With r2SCAN meta-GGA, we obtain for In (space group I4/mmm) (bct structure, (011) plane sheared toward [11-1], with the other stresses relaxed) (remark: in r2SCAN the structure is unstable, or nearly so, even before it's strained) a distance between the In-In neighbours that the load stretches most (at 0% shear strain) of 3.227 Å, a distance between the In-In neighbours that the load stretches most (at 1.4% shear strain) of 3.241 Å, a distance between the In-In neighbours that the load stretches most (at 2.4% shear strain) of 3.254 Å, a distance between the In-In neighbours that the load stretches most (at 3% shear strain) of 3.262 Å, a distance between the In-In neighbours that the load stretches most (at 3.5% shear strain) of 3.270 Å and a distance between the In-In neighbours that the load stretches most (at 3.9% shear strain) of 3.274 Å.